Calculated properties

Formula, Case, Method, Remark, Isotropic component of the ⁹¹Zr hyperfine tensor [MHz]
monoclinic O2Zr, "fluorine–yttrium defect pair (F_O–Y_Zr), charge -1, spin 1/2, on the O site with 3 Zr at a mean 2.09 Å, about C1 symmetry, nucleus: Zr with 6 O at 2.09 to 2.30 Å and 1 F at 2.18 Å, with the most spin", r2SCAN on HSE06 geometries, "hardly checked against measurements for such a metal; much of the isotropic part may be the PAW potential's error; the isotropic part is numerically unsure by about 3 MHz; the orbital term is left out, and may be large; the isotropic part lacks core polarization; in a test radical the isotropic part was over 25% off the all-electron value", 44.4